Compound & Space group & Theory & Polar optical phonon (POP) fraction of intrinsic hole scattering at 600 K [%] & AMSET p-type PF_best/PF_worst at 600 K and the optimal doping for the best axis & Maximum p-type power factor along the best axis at 600 K from AMSET [μW/(cm K²)] & p-type conductivity at p = 10¹⁹ cm⁻³ and 600 K (AMSET) [S/cm] & μ$_{h}$ (p = 10¹⁹ cm⁻³, 600 K, AMSET) [cm² V⁻¹ s⁻¹] \\
\hline
Sr$_{3}$AsP$_{2}$ & P$\bar{6}$2m & AMSET without the carriers' screening of phonons (r²SCAN's bands fitted to HSE06's, with spin-orbit coupling) & 97 & 2.0 & 8.2 & 19 & 12 \\